Simulation summary

We ran r²SCAN+rVV10 on SiAsTe3 (space group R-3) (300 K) and found that its upper cut-off frequency enclosing 50% of the integrated spectral thermal conductivity κ(ω) is 25 cm^-1 and its upper cut-off frequency enclosing 90% of the integrated spectral thermal conductivity κ(ω) is 60 cm^-1. When ZnYCsSe3 (space group Cmcm) (600 K) is calculated with r²SCAN+rVV10, the upper cut-off frequency enclosing 50% of the integrated spectral thermal conductivity κ(ω) is 45 cm^-1 and the upper cut-off frequency enclosing 90% of the integrated spectral thermal conductivity κ(ω) is 137 cm^-1. We ran r²SCAN on monoclinic TaLaO4 (600 K) and found that its upper cut-off frequency enclosing 50% of the integrated spectral thermal conductivity κ(ω) is 72 cm^-1 and its upper cut-off frequency enclosing 90% of the integrated spectral thermal conductivity κ(ω) is 383 cm^-1. We ran r²SCAN+U on Mn2CoSiO4 (space group Cm) (300 K) and found that its upper cut-off frequency enclosing 50% of the integrated spectral thermal conductivity κ(ω) is 57 cm^-1 and its upper cut-off frequency enclosing 90% of the integrated spectral thermal conductivity κ(ω) is 164 cm^-1. We ran r²SCAN on 2H delafossite InCuO2 (600 K) and found that its upper cut-off frequency enclosing 50% of the integrated spectral thermal conductivity κ(ω) is 57 cm^-1 and its upper cut-off frequency enclosing 90% of the integrated spectral thermal conductivity κ(ω) is 156 cm^-1. When CTAS (TaAl3Ca3Si2O14) (300 K) is calculated with r²SCAN, the upper cut-off frequency enclosing 50% of the integrated spectral thermal conductivity κ(ω) is 118 cm^-1 and the upper cut-off frequency enclosing 90% of the integrated spectral thermal conductivity κ(ω) is 479 cm^-1. We ran r²SCAN on Ba2CaMgAl2F14 (space group C2/c) (at 600 K) and found that its upper cut-off frequency enclosing 50% of the integrated spectral thermal conductivity κ(ω) is 51 cm^-1 and its upper cut-off frequency enclosing 90% of the integrated spectral thermal conductivity κ(ω) is 352 cm^-1. When Sr6Sc2Al4O15 (space group C2) (at 300 K) is calculated with r²SCAN, the upper cut-off frequency enclosing 50% of the integrated spectral thermal conductivity κ(ω) is 48 cm^-1 and the upper cut-off frequency enclosing 90% of the integrated spectral thermal conductivity κ(ω) is 313 cm^-1. We ran r²SCAN on δ′-Ti2N (300 K) and found that its upper cut-off frequency enclosing 50% of the integrated spectral thermal conductivity κ(ω) is 110 cm^-1 and its upper cut-off frequency enclosing 90% of the integrated spectral thermal conductivity κ(ω) is 215 cm^-1. We ran r²SCAN+rVV10 on Ba3Se2S (space group Immm) (600 K) and found that its upper cut-off frequency enclosing 50% of the integrated spectral thermal conductivity κ(ω) is 44 cm^-1 and its upper cut-off frequency enclosing 90% of the integrated spectral thermal conductivity κ(ω) is 88 cm^-1. When Ba2Ge2Se5 (space group Pnma) (at 300 K) is calculated with r²SCAN+rVV10, the upper cut-off frequency enclosing 50% of the integrated spectral thermal conductivity κ(ω) is 26 cm^-1 and the upper cut-off frequency enclosing 90% of the integrated spectral thermal conductivity κ(ω) is 64 cm^-1. When FeCoNiO4 (space group Imma) (300 K) is calculated with r²SCAN+U, the upper cut-off frequency enclosing 50% of the integrated spectral thermal conductivity κ(ω) is 86 cm^-1 and the upper cut-off frequency enclosing 90% of the integrated spectral thermal conductivity κ(ω) is 214 cm^-1. When monazite-type CaSeO4 (300 K) is calculated with r²SCAN, the upper cut-off frequency enclosing 50% of the integrated spectral thermal conductivity κ(ω) is 57 cm^-1 and the upper cut-off frequency enclosing 90% of the integrated spectral thermal conductivity κ(ω) is 210 cm^-1. We ran r²SCAN on Dy4B6O15 (space group C2/c) (at 600 K) and found that its upper cut-off frequency enclosing 50% of the integrated spectral thermal conductivity κ(ω) is 66 cm^-1 and its upper cut-off frequency enclosing 90% of the integrated spectral thermal conductivity κ(ω) is 580 cm^-1. We ran r²SCAN+U on PtFeBiO6 (space group P-31c) (600 K) and found that its upper cut-off frequency enclosing 50% of the integrated spectral thermal conductivity κ(ω) is 62 cm^-1 and its upper cut-off frequency enclosing 90% of the integrated spectral thermal conductivity κ(ω) is 131 cm^-1. When chalcopyrite In0.5Al0.5As (600 K) is calculated with r²SCAN+rVV10, the upper cut-off frequency enclosing 50% of the integrated spectral thermal conductivity κ(ω) is 37 cm^-1 and the upper cut-off frequency enclosing 90% of the integrated spectral thermal conductivity κ(ω) is 99 cm^-1. When SnPdS (space group P213) (300 K) is calculated with r²SCAN, the upper cut-off frequency enclosing 50% of the integrated spectral thermal conductivity κ(ω) is 47 cm^-1 and the upper cut-off frequency enclosing 90% of the integrated spectral thermal conductivity κ(ω) is 88 cm^-1. We ran r²SCAN on CrMn2Se3S (space group Cm) (600 K) and found that its upper cut-off frequency enclosing 50% of the integrated spectral thermal conductivity κ(ω) is 54 cm^-1 and its upper cut-off frequency enclosing 90% of the integrated spectral thermal conductivity κ(ω) is 119 cm^-1. When Ta3SBr7 (space group Cm) (at 300 K) is calculated with r²SCAN+rVV10, the upper cut-off frequency enclosing 50% of the integrated spectral thermal conductivity κ(ω) is 34 cm^-1 and the upper cut-off frequency enclosing 90% of the integrated spectral thermal conductivity κ(ω) is 70 cm^-1. When Na2Se2 (space group P63/mmc) (at 300 K) is calculated with r²SCAN+rVV10, the upper cut-off frequency enclosing 50% of the integrated spectral thermal conductivity κ(ω) is 45 cm^-1 and the upper cut-off frequency enclosing 90% of the integrated spectral thermal conductivity κ(ω) is 85 cm^-1. When Zn2CaN2 (space group P-3m1) (300 K) is calculated with r²SCAN, the upper cut-off frequency enclosing 50% of the integrated spectral thermal conductivity κ(ω) is 77 cm^-1 and the upper cut-off frequency enclosing 90% of the integrated spectral thermal conductivity κ(ω) is 210 cm^-1. We ran r²SCAN on CuHPO4 (space group R-3) (at 300 K) and found that its upper cut-off frequency enclosing 50% of the integrated spectral thermal conductivity κ(ω) is 42 cm^-1 and its upper cut-off frequency enclosing 90% of the integrated spectral thermal conductivity κ(ω) is 109 cm^-1. We ran r²SCAN on LaMgB3O7 (space group Cmme) (at 300 K) and found that its upper cut-off frequency enclosing 50% of the integrated spectral thermal conductivity κ(ω) is 100 cm^-1 and its upper cut-off frequency enclosing 90% of the integrated spectral thermal conductivity κ(ω) is 480 cm^-1. When Ca3Ta2O8 (space group I41/a) (at 300 K) is calculated with r²SCAN, the upper cut-off frequency enclosing 50% of the integrated spectral thermal conductivity κ(ω) is 46 cm^-1 and the upper cut-off frequency enclosing 90% of the integrated spectral thermal conductivity κ(ω) is 222 cm^-1.